DFT results

When 2H-WS2 (space group P63/mmc) (+1.2% shear strain between [0001] and [11-20]) is calculated with DFT (LDA), the energy relative to the unstrained structure is 0.184 meV atom⁻¹ and the τ is 0.281 GPa.

When AlC2Zr5 (space group P-6m2, hexagonal) is calculated with HSE12s, the calculated energy band gap is 0.00 eV.